First-principles data

According to MACE-MPA-0 (machine-learned potential), Li₂MnCl₄ [I-42m, No. 121] has an atomic volume of 25.7 Å3/atom.

According to HSE06 hybrid DFT, Ag₂InBiI₆ [R3, No. 146] has an atomic volume of 42.6 Å3/atom.

According to SCAN, Fe₃GaSn₂ [P6/mmm, No. 191] (remark: not the ground state) has an atomic volume of 16.8 Å3/atom.

According to MACE-MPA-0 (machine-learned potential), Ba2Ir2Al7Sn [P2/m] has an atomic volume of 22.4 Å3/atom.

At the HSEsol level, Mo4AlGeC2 [P-6m2] (-1.2% biaxial strain in the (10-10) plane) shows an atomic volume of 12.7 Å3/atom.

At the HSEsol level, SrPbMgH6 [P3m1] shows an atomic volume of 12.0 Å3/atom.

According to r2SCAN meta-GGA, BaSrBi₄O₁₂ [C2/m, No. 12] has an atomic volume of 16.8 Å3/atom.

According to r2SCAN meta-GGA, In₄GaAs₄Bi [R3m, No. 160] has an atomic volume of 29.2 Å3/atom.